DFT results

La1 O3 Rh1 (No. 63) by r2SCAN => shear modulus 81.1 GPa, Young's modulus 214 GPa, Poisson ratio 0.32, density 7.80 g/cm³, hydrostatic bulk modulus 191 GPa, universal anisotropy index 0.64; vs experiment: La1 O3 Rh1 (perovskite, Pnma): density 7.866 g/cm³ (from unit-cell volume)
Au1 Ba1 Zn3 (No. 107) by r2SCAN => shear modulus 11.7 GPa, Young's modulus 32.8 GPa, Poisson ratio 0.40, density 7.94 g/cm³, hydrostatic bulk modulus 56.2 GPa, universal anisotropy index 4.2
Cu2Sb2Se5 (C2/m) by r2SCAN+rVV10 => shear modulus 11.4 GPa, Young's modulus 30.8 GPa, Poisson ratio 0.35, density 5.75 g/cm³, hydrostatic bulk modulus 27.7 GPa, universal anisotropy index 2.7
As4 In2 Sn1 Zn1 (No. 121) by r2SCAN+rVV10 => shear modulus 31.6 GPa, Young's modulus 81.0 GPa, Poisson ratio 0.28, density 5.58 g/cm³, hydrostatic bulk modulus 62.1 GPa, universal anisotropy index 0.66
B2 Co1 Fe1 Y1 (No. 119) by r2SCAN => shear modulus 102 GPa, Young's modulus 249 GPa, Poisson ratio 0.22, density 6.23 g/cm³, hydrostatic bulk modulus 144 GPa, universal anisotropy index 0.58
Mg2BiS (R-3m) by r2SCAN => shear modulus 18.7 GPa, Young's modulus 50.7 GPa, Poisson ratio 0.36, density 5.42 g/cm³, hydrostatic bulk modulus 58.3 GPa, universal anisotropy index 7.4
Ni2 O7 P1 V1 (No. 8) by r2SCAN+U => shear modulus 59.6 GPa, Young's modulus 156 GPa, Poisson ratio 0.31, density 4.24 g/cm³, hydrostatic bulk modulus 134 GPa, universal anisotropy index 0.44
Fe1 Mn3 N4 (No. 121) by r2SCAN => shear modulus 52.0 GPa, Young's modulus 140 GPa, Poisson ratio 0.35, density 5.21 g/cm³, hydrostatic bulk modulus 154 GPa, universal anisotropy index 0.70
Au2 Mg1 O16 S4 (No. 43) by r2SCAN => shear modulus 23.1 GPa, Young's modulus 59.1 GPa, Poisson ratio 0.28, density 4.23 g/cm³, hydrostatic bulk modulus 39.5 GPa, universal anisotropy index 1.3
NdCrAsO (P4/nmm) by r2SCAN => shear modulus 39.4 GPa, Young's modulus 102 GPa, Poisson ratio 0.29, density 6.57 g/cm³, hydrostatic bulk modulus 80.9 GPa, universal anisotropy index 0.43
C3 Mn2 Sc2 (No. 12) by r2SCAN => shear modulus 90.8 GPa, Young's modulus 227 GPa, Poisson ratio 0.25, density 4.76 g/cm³, hydrostatic bulk modulus 152 GPa, universal anisotropy index 0.21
Au1 In1 La2 (No. 123) by r2SCAN => shear modulus 20.7 GPa, Young's modulus 55.5 GPa, Poisson ratio 0.34, density 8.48 g/cm³, hydrostatic bulk modulus 59.3 GPa, universal anisotropy index 0.43
C₃H₇N₃O₅ (No. 15) by r2SCAN+rVV10 => shear modulus 11.8 GPa, Young's modulus 30.7 GPa, Poisson ratio 0.30, density 1.81 g/cm³, hydrostatic bulk modulus 19.2 GPa, universal anisotropy index 11
La4BiAsSe2 (P2/m) by r2SCAN+rVV10 => shear modulus 37.6 GPa, Young's modulus 95.2 GPa, Poisson ratio 0.26, density 6.79 g/cm³, hydrostatic bulk modulus 67.5 GPa, universal anisotropy index 1.7
Ba2 Mg1 P2 (No. 36) by r2SCAN+rVV10 => shear modulus 25.2 GPa, Young's modulus 63.1 GPa, Poisson ratio 0.25, density 3.97 g/cm³, hydrostatic bulk modulus 41.8 GPa, universal anisotropy index 0.36
Au4 Ba7 O1 (No. 12) by r2SCAN => shear modulus 8.5 GPa, Young's modulus 22.8 GPa, Poisson ratio 0.34, density 6.68 g/cm³, hydrostatic bulk modulus 24.2 GPa, universal anisotropy index 3.0
C2 Rh1 U2 (No. 139) by r2SCAN => shear modulus 55.3 GPa, Young's modulus 149 GPa, Poisson ratio 0.35, density 13.2 g/cm³, hydrostatic bulk modulus 164 GPa, universal anisotropy index 1.5
Al3 C1 Ta3 (No. 227) by r2SCAN => shear modulus 123 GPa, Young's modulus 308 GPa, Poisson ratio 0.25, density 10.4 g/cm³, hydrostatic bulk modulus 204 GPa, universal anisotropy index 0.03
Ag2 Pd1 Ti1 (No. 99) by r2SCAN => shear modulus 38.8 GPa, Young's modulus 105 GPa, Poisson ratio 0.36, density 9.30 g/cm³, hydrostatic bulk modulus 122 GPa, universal anisotropy index 1.4
Ca5 Pd1 Zn4 (No. 123) by r2SCAN => shear modulus 23.2 GPa, Young's modulus 58.5 GPa, Poisson ratio 0.26, density 3.98 g/cm³, hydrostatic bulk modulus 40.9 GPa, universal anisotropy index 0.40
Al2 Au1 Zr1 (No. 123) by r2SCAN => shear modulus 69.1 GPa, Young's modulus 176 GPa, Poisson ratio 0.27, density 8.17 g/cm³, hydrostatic bulk modulus 128 GPa, universal anisotropy index 0.13
Au1 Ga2 Pt1 (No. 12) by r2SCAN => shear modulus 23.2 GPa, Young's modulus 65.6 GPa, Poisson ratio 0.41, density 12.3 g/cm³, hydrostatic bulk modulus 117 GPa, universal anisotropy index 16
CaLaPd8B2 (P6/mmm) by r2SCAN => shear modulus 56.5 GPa, Young's modulus 150 GPa, Poisson ratio 0.32, density 8.99 g/cm³, hydrostatic bulk modulus 141 GPa, universal anisotropy index 0.32
Ca1 Cu1 Mg14 O16 (No. 123) by r2SCAN => shear modulus 120 GPa, Young's modulus 289 GPa, Poisson ratio 0.20, density 3.77 g/cm³, hydrostatic bulk modulus 162 GPa, universal anisotropy index 0.16